PBEsol on HSE06 geometries run on monoclinic gallium oxide, pair made of a beryllium-for-gallium substitution and a chlorine-for-oxygen substitution (Be_Ga–Cl_O), charge +1, spin 1/2, on the Ga site with 4 O at a mean 1.84 Å and the O site with 3 Ga at a mean 1.91 Å, about C1 symmetry, nucleus: Ga with 6 O at 1.91 to 2.10 Å, 2.1 Å from the atom with the most spin (remark: the isotropic part lacks core polarization) finished: isotropic hf interaction constant a of ⁶⁹Ga = -32.5 MHz, axial hyperfine coupling constant b of ⁶⁹Ga (with A∥ = a + 2b) = -0.44 MHz
hybrid DFT (HSE06) run on α-gallium nitride, pair made of a manganese-for-gallium substitution and a nitrogen monovacancy (Mn_Ga–V_N), charge -1, spin 2, about C1 symmetry, nucleus: Ga with 3 N at 1.96 to 2.00 Å, 2.82 Å from the atom with the most spin (remark: may be spin-contaminated; the isotropic part lacks core polarization) finished: isotropic hf interaction constant a of ⁶⁹Ga = -93.7 MHz, axial hyperfine coupling constant b of ⁶⁹Ga (with A∥ = a + 2b) = -3.37 MHz
PBEsol on HSE06 geometries run on rutile tin dioxide (P42/mnm), pair made of an aluminum-for-tin substitution and a gallium-for-tin substitution (Al_Sn–Ga_Sn), charge -1, spin 1/2, about Cs symmetry, nucleus: Ga with 6 O at 1.95 to 2.23 Å, part of the defect, 2.23 Å from the atom with the most spin (remark: the isotropic part lacks core polarization) finished: isotropic hf interaction constant a of ⁶⁹Ga = -39.7 MHz, axial hyperfine coupling constant b of ⁶⁹Ga (with A∥ = a + 2b) = -0.67 MHz
hybrid DFT (HSE06) run on zinc blende gallium phosphide (F-43m), phosphorus-on-gallium antisite (P_Ga), charge -1, spin 1/2, about C3v symmetry, nucleus: Ga with 4 P at 2.36 Å, 7.77 Å from the atom with the most spin, mean of 6 alike (remark: the isotropic part lacks core polarization) finished: isotropic hf interaction constant a of ⁶⁹Ga = 44.7 MHz, axial hyperfine coupling constant b of ⁶⁹Ga (with A∥ = a + 2b) = 1.08 MHz
r2SCAN on HSE06 geometries run on zinc-blende GaAs (F-43m), N on As's site next to S on As's site, charge 0, spin 1/2, about Cs symmetry, nucleus: Ga with 4 As at 2.45 to 2.47 Å, 4.36 Å from the atom with the most spin, mean of 2 alike (remark: this charge is never the stable one; probably depends on the cell's size; the isotropic part lacks core polarization; in a test radical the isotropic part was over 25% off the all-electron value) finished: isotropic hf interaction constant a of ⁶⁹Ga = 86.1 MHz, axial hyperfine coupling constant b of ⁶⁹Ga (with A∥ = a + 2b) = 2.70 MHz
r2SCAN on HSE06 geometries run on sapphire (alumina), pair made of a gallium-for-aluminum substitution and a nitrogen-for-oxygen substitution (Ga_Al–N_O), charge +2, spin 1/2, about C1 symmetry, nucleus: Ga with 5 O at 1.82 to 2.13 Å, part of the defect, 2.64 Å from the atom with the most spin (remark: the isotropic part lacks core polarization; in a test radical the isotropic part was over 25% off the all-electron value) finished: isotropic hf interaction constant a of ⁶⁹Ga = -42.5 MHz, axial hyperfine coupling constant b of ⁶⁹Ga (with A∥ = a + 2b) = 1.88 MHz
r2SCAN on HSE06 geometries run on 2H-aluminum nitride, pair made of a gallium-for-aluminum substitution and a sulfur-for-nitrogen substitution (Ga_Al–S_N), charge 0, spin 1/2, about Cs symmetry, nucleus: Ga with 3 N at 1.96 to 1.97 Å, 1 S at 2.36 Å and 1 Al at 2.63 Å, part of the defect and with the most spin (remark: the isotropic part lacks core polarization; in a test radical the isotropic part was over 25% off the all-electron value) finished: isotropic hf interaction constant a of ⁶⁹Ga = 1406 MHz, axial hyperfine coupling constant b of ⁶⁹Ga (with A∥ = a + 2b) = 78.1 MHz
PBEsol on HSE06 geometries run on ordered Hf0.5Zr0.5O2 (Pc), pair made of an aluminum-for-zirconium substitution and a gallium-for-hafnium substitution (Al_Zr–Ga_Hf), polar orthorhombic phase, Hf and Zr in alternate (001) planes, charge -1, spin 1/2, about C1 symmetry, nucleus: Ga with 5 O at 1.92 to 2.12 Å, part of the defect, 2.31 Å from the atom with the most spin (remark: this charge is never the stable one; the isotropic part lacks core polarization) finished: isotropic hf interaction constant a of ⁶⁹Ga = -25.7 MHz, axial hyperfine coupling constant b of ⁶⁹Ga (with A∥ = a + 2b) = -0.16 MHz